[r2SCAN+D4] CdMgSSe (No. 9): one-third of the trace of the high-frequency dielectric tensor = 4.835, zero-frequency electronic refractive index (directional average) = 2.199
[AK13] Ca₂CdO₃ (No. 164): one-third of the trace of the high-frequency dielectric tensor = 3.788, zero-frequency electronic refractive index (directional average) = 1.946, refractive index difference ne − no = -0.031
[DFT-PBEsol] CsTiO6Cl (P312), +2.4% biaxial strain in the (0001) plane (remark: doubtful): one-third of the trace of the high-frequency dielectric tensor = 4.091, zero-frequency electronic refractive index (directional average) = 2.023
[DFT-PBEsol] CdZnSe2 (P-4m2), -1% biaxial strain in the (001) plane (remark: doubtful): one-third of the trace of the high-frequency dielectric tensor = 8.582, zero-frequency electronic refractive index (directional average) = 2.929
[DFT-PBEsol] O₄SnZr (No. 65): one-third of the trace of the high-frequency dielectric tensor = 4.768, zero-frequency electronic refractive index (directional average) = 2.183
[DFT-PBEsol] CaSbNO2 (Ima2) (remark: doubtful): one-third of the trace of the high-frequency dielectric tensor = 6.591, zero-frequency electronic refractive index (directional average) = 2.567
[SOGGA11] ordered Mg₀.₅Hg₀.₅S (No. 26): one-third of the trace of the high-frequency dielectric tensor = 5.189, zero-frequency electronic refractive index (directional average) = 2.278
[DFT-r2SCAN] BiGe₂Mg₂P₃ (No. 5) (remark: doubtful): one-third of the trace of the high-frequency dielectric tensor = 10.77, zero-frequency electronic refractive index (directional average) = 3.281
[DFT-r2SCAN] AsISr₂ (No. 166): one-third of the trace of the high-frequency dielectric tensor = 5.270, zero-frequency electronic refractive index (directional average) = 2.296
[DFT-r2SCAN] Al3BP3As (Pmm2) (remark: doubtful): one-third of the trace of the high-frequency dielectric tensor = 8.535, zero-frequency electronic refractive index (directional average) = 2.921
[DFT-r2SCAN] PbSnSrTe₃ (No. 44), on the lattice of CaSnPbTe3 (remark: doubtful): one-third of the trace of the high-frequency dielectric tensor = 16.53, zero-frequency electronic refractive index (directional average) = 4.066
[N12] Au₂LiNaPb₂Te₄ (No. 3): one-third of the trace of the high-frequency dielectric tensor = 11.73, zero-frequency electronic refractive index (directional average) = 3.425
[r2SCAN+D3(BJ)] chalcopyrite As₂BeSi: one-third of the trace of the high-frequency dielectric tensor = 9.632, zero-frequency electronic refractive index (directional average) = 3.103
[r2SCAN+D3(BJ)] AuBr₃Cs₂Rb₂ (No. 65): one-third of the trace of the high-frequency dielectric tensor = 2.730, zero-frequency electronic refractive index (directional average) = 1.652
[r2SCAN+D3(BJ)] scheelite LuNbO4 (I41/a): one-third of the trace of the high-frequency dielectric tensor = 4.590, zero-frequency electronic refractive index (directional average) = 2.143, refractive index difference ne − no = -0.078
[DFT-PBEsol] HfP₄Pt₄Ti₂ (No. 121) (remark: doubtful): one-third of the trace of the high-frequency dielectric tensor = 18.29, lattice thermal conductivity (κxx + κyy + κzz)/3 at 300 K = 6.269 W/mK, lattice contribution to the thermal conductivity normal to the c axis at 300 K = 6.586 W/mK, c-axis κ_lat at 300 K = 5.634 W/mK, orientation-averaged phonon thermal conductivity at 300 K for isotopically pure material = 6.290 W/mK, zero-frequency electronic refractive index (directional average) = 4.277
[DFT-PBEsol] CaSiTe₄Zn (No. 82): one-third of the trace of the high-frequency dielectric tensor = 8.091, zero-frequency electronic refractive index (directional average) = 2.845
[DFT-r2SCAN] Al₂Ga₂S₂Se₃Te (No. 1): one-third of the trace of the high-frequency dielectric tensor = 5.972, zero-frequency electronic refractive index (directional average) = 2.444
[HLE16] CaCl₂Hg (No. 166), +1.12% shear strain between [0001] and [11-20]: one-third of the trace of the high-frequency dielectric tensor = 2.589, zero-frequency electronic refractive index (directional average) = 1.609
[DFT-PBEsol] trigonal silver dicyanamide (No. 152), +2% uniaxial strain along [1-100]: one-third of the trace of the high-frequency dielectric tensor = 3.973, zero-frequency electronic refractive index (directional average) = 1.993
[DFT-PBEsol] Be₄OS₃ (No. 38): one-third of the trace of the high-frequency dielectric tensor = 5.025, zero-frequency electronic refractive index (directional average) = 2.242
[DFT-PBEsol] CdCu₂O₈V₂Zn (No. 12), +4.5% biaxial strain in the (001) plane: one-third of the trace of the high-frequency dielectric tensor = 6.302, zero-frequency electronic refractive index (directional average) = 2.510
[DFT-r2SCAN] In₂P₂S₂SeTe₅ (No. 1) (remark: doubtful): one-third of the trace of the high-frequency dielectric tensor = 8.150, zero-frequency electronic refractive index (directional average) = 2.855
[DFT-PBEsol] Ba₂Li₂S₄SeZr (No. 12) (remark: doubtful): one-third of the trace of the high-frequency dielectric tensor = 6.306, zero-frequency electronic refractive index (directional average) = 2.511